Computed values

Q: What does r2SCAN give for SrCu₂P₄ in #139?
A: The volume is 18.4 Å3/atom.

Q: What does HSE06 give for NaIn₃P₂Te₂ in #115 (biaxially strained by -3% in the (001) plane)?
A: The strain perpendicular to the (001) plane is 2.816 %.

Q: What does r2SCAN give for Pb₄Se₂STe in #8 (-1% strain applied along the [001] axis)?
A: The strain energy is 0.480 meV/atom and the uniaxial stress (+ tensile, − compressive) is -0.520 GPa.

Task: estimate the PBEsol result for Ti₃NbAl₄ in #12.
Answer: lowest zone-center optical phonon frequency (negative if imaginary) 142.1 cm-1, e-ph coupling constant 0.433 and electron mean free path at 300 K 5.230 nm

Q: What does PBEsol+SOC give for CoZrF₆ in #148 (under 3 GPa pressure)?
A: The maximum spin magnetic moment on a single atom is 2.671 μB and the highest atom-resolved orbital moment mL in absolute value is 0.363 μB.

Q: What does r2SCAN give for Lu₃ScB₈ in #191?
A: The volume is 10.9 Å3/atom.

Q: What does PBEsol give for K₂PdO₃ in #12 (remark: doubtful)?
A: The orientationally averaged effective hole mass (harmonic average) is 1.775 m0.

Task: estimate the ωB97X result for KRb₃Pt₂H₄ in #115.
Answer: calculated Eg (direct) 6.848 eV

Q: What does WC give for MoN₂ in #187 (under 2.5 GPa pressure)?
A: The calculated band-gap energy is 1.02 eV.

Task: estimate the PET-OMat-S (machine-learned potential) result for SrCrF₆ in #148 (remark: doubtful: it relaxed to a cell whose proportions differ from the given one's by over 8%).
Answer: lowest zone-center optical phonon frequency (negative if imaginary) 81.33 cm-1

Q: What does r2SCAN give for K₄Ca₂Cd₂Bi₃Sb in #42?
A: The Γ-point frequency of the computational cell's topmost phonon branch is 199.8 cm-1 and the E_mix (ref. K₂CaCdSb₂ and K₂CaCdBi₂, both P4̄m2) is 0.803 meV/atom.

Q: What does r2SCAN give for SrSnF6 in Fm-3m (remark: without LO-TO splitting)?
A: The highest-frequency Γ mode without LO–TO splitting is 620 cm-1.

Task: estimate the r2SCAN result for LaRuGe₃ in #107.
Answer: volume 20.0 Å3/atom

Q: What does PBEsol give for InPt₂Si₂ in #12?
A: The mean density of states in a window of roughly ±0.2 eV centred on EF is 0.244 states/eV per atom, the G_Hill is 56.07 GPa, the Hill Young's modulus EH is 149.7 GPa, the ν_VRH is 0.335, the speed of sound (longitudinal, polycrystalline) is 4.531 km/s and the transverse elastic wave velocity in the polycrystal is 2.256 km/s.

Q: What does r2SCAN give for BaMgCu in P4/nmm (on the lattice of BaMgAu)?
A: The mean density of states in a window of roughly ±0.2 eV centred on EF is 0.775 states/eV per atom.

Q: What does PBEsol give for K2ZnO2 in I4/mmm?
A: The conduction-band effective mass is 0.60 m0.

Task: estimate the HSE06+D3(BJ) result for Hf3S5Se in R3.
Answer: bulk modulus K 45 GPa

Q: What does r2SCAN+D3(BJ) give for SnHfTa₂S₈ in #10?
A: The E_form is -1.20 eV/atom.

Task: estimate the r2SCAN result for HfZr₂GeO₈ in #35 (at the lattice parameters of HfTi₂GeO₈).
Answer: mean nearest-neighbour distance 1.908 Å and mean Zr-site bond distance (CN = 6) 2.029 Å

Task: estimate the r2SCAN result for Ga4N3P in Pm (on the lattice of Al4N3P).
Answer: mean nearest-neighbour distance 1.956 Å and average Ga-site bond length (first coordination sphere) 1.956 Å

Task: estimate the PBEsol result for ordered Mg₀.₇₅Hg₀.₂₅O in #156.
Answer: Hill Young's modulus EH 78.06 GPa, ν_VRH 0.383, speed of sound (longitudinal, polycrystalline) 5.279 km/s, transverse elastic wave velocity in the polycrystal 2.298 km/s and Debye temperature from elastic constants 327.7 K

Task: estimate the HSEsol result for HfPt₂Ag in #139.
Answer: lowest zone-center optical phonon frequency (negative if imaginary) 121.9 cm-1

Q: What does HSE06 give for FeAlO₄ in #14 (at the lattice parameters of RuAlO₄)?
A: The mean density of states in a window of roughly ±0.4 eV centred on EF is 0.067 states/eV per atom, the spin polarization near EF is -34.51 % and the maximum spin magnetic moment on a single atom is 2.816 μB.

Task: estimate the SOGGA result for AgHg2InS4 in I-42m.
Answer: volume 24.4 Å3/atom